Computed values

Ag2CdSiTe4 (space group I-4), carriers: electrons / HSE06 with spin-orbit coupling where it matters, over all directions / effective mass of electrons 0.13 m0
Cs2NaSbBr6 (space group Fm-3m) / r2SCAN+rVV10, without spin-orbit coupling, over all directions / effective mass of electrons 0.46 m0
Zr7O11N2 (space group P1) / r²SCAN / effective mass of electrons 8.47 m0
beta′-MoO3 (space group P21/c) / HSE06 with spin-orbit coupling where it matters, over all directions / effective mass of electrons 0.69 m0
orthorhombic GeS2 / r2SCAN+rVV10, without spin-orbit coupling, over all directions / effective mass of electrons 1.87 m0
AgZn2GaSe4 (space group I-42m) / HSE06 with spin-orbit coupling where it matters, over all directions / effective mass of electrons 0.13 m0
InAlTe2 (space group I4/mcm) / HSE06 with spin-orbit coupling where it matters, over all directions / effective mass of electrons 0.41 m0
AgCuZnGeTe4 (space group I-4), carriers: electrons / HSE06 with spin-orbit coupling where it matters, over all directions / effective mass of electrons 0.28 m0